Within HSE06 ΔSCF on r2SCAN+rVV10 geometries, a Cl atom (bonded to Zr, and to 2 Hf of the surface) of intact adsorbed ZrCl4 on amorphous HfO2 with 6.7 F per nm² (coverage 0.84 per nm²) (remark: its lab check passed, but had no case like this; one small patch, and a learned potential made the glass; the surface is metastable, as it has a lower form; a bond of the surface opens) is found to have an E_B(Cl 2p3/2) (adsorbate-free surface E_vac = 0, calibrated to one experimental line) of 205.05 eV.
A Cl atom (bonded to W) of intact adsorbed WCl5 on bare Cu(111) (coverage 1.14 per nm²) was studied in PBEsol ΔSCF on r2SCAN+rVV10 geometries (remark: its lab check passed, but had no case like this; may be in another magnetic state; a charge-transfer final state, so the main line may lie higher), where its Cl 2p3/2 binding energy (referenced to the Fermi level, calibrated to one measured line) equals 197.57 eV.